formula; space group; case; functional; remark; ΔE_sub [eV]
ordered Si0.5Ge0.5; #8; aluminum replacing silicon (AlSi) (next to 3 Ge and 1 Si), substituted fraction x = 1/18; PBEsol; -; 0.6
PtTe2; -; tin replacing platinum (SnPt) in a sheet, substituted fraction x = 1/12; WC; doubtful: it includes the strain energy of another functional's geometry; 0.2
SnCuAg2Se4; #82; iron replacing copper (FeCu), substituted fraction x = 1/4; PET-OMat-S (machine-learned potential); -; -0.2
YMg2; #141; zirconium replacing yttrium (ZrY), substituted fraction x = 1/8; HSE06; -; 0.7